Task: estimate the scalar-relativistic Hartree-Fock result for an isolated pair of neutral Rb and Bi atoms (lowest electronic state found, relative to the separate atoms) (remark: not checked against measurements; lacks spin-orbit coupling, which matters here).
Answer: pair interaction energy at an interatomic distance of 1.8 Å 17.99 eV, pair interaction energy at an interatomic distance of 2 Å 9.953 eV, pair interaction energy at an interatomic distance of 2.2 Å 5.861 eV, pair interaction energy at an interatomic distance of 2.4 Å 3.592 eV, pair interaction energy at an interatomic distance of 2.6 Å 1.928 eV and pair interaction energy at an interatomic distance of 2.8 Å 0.995 eV